Computed values

formula  symmetry  case  theory  heat of formation [eV per atom]  experiment
SnPbCa  Cmcm  -  r2SCAN  -0.45  -
Pb₂MgP₂  R3̄m  -  r2SCAN  -0.27  -
PdNaH₂  P4/mmm  -  r2SCAN  -0.30  -
SnSe  I4mm  -  r2SCAN+rVV10  -0.44  SnSe (Pnma): formation enthalpy = -88.7 kJ/mol (298.15 K)
NbLi₂OF₅  Cm  -  r2SCAN  -3.25  -
BiCaI  P4/nmm  -  r2SCAN+rVV10  -1.22  -
Lu2PS  I41/amd  -  r2SCAN  -2.02  -
Sn₄Hg₆Na₃F₂₃  Cm  -  r2SCAN  -2.32  -
Th₃Si₄H₂  P6̄2m  -  r2SCAN  -0.69  -
Si₂TeS₃  C2  -  r2SCAN  -0.55  -
W₄Rb₂O₁₃  P2₁/c  -  r2SCAN  -2.38  -
LiAg2  P6/mmm  -  r2SCAN  -0.05  -
PtMg₂SrLi₂  P3̄m1  -  PBEsol  -0.37  -
FeLaF₆  P3  -  r2SCAN+U  -3.49  -
InKBr₂  R3̄m  -  r2SCAN+rVV10  -1.31  -
ZnLa₂  Pnma  -  r2SCAN  -0.24  -
ZnCdGe₂O₆  C2/c  -  HSE06  -1.57  -
K₇Se  P4/nmm  no spin  r2SCAN  -0.43  -
MgGa2Se4  I-4  -  r2SCAN+rVV10  -0.93  -
ThCuAgTe₃  Cmcm  -  r2SCAN+rVV10  -0.70  -
ScRbS₂  R3̄m  -  r2SCAN  -1.99  -
Cs2HgF4  I4/mmm  -  r2SCAN+rVV10  -2.46  -
MgTe₃  Im3̄m  -  r2SCAN  -0.40  -
TcSi₂  I4/mmm  -  PBE  -0.38  -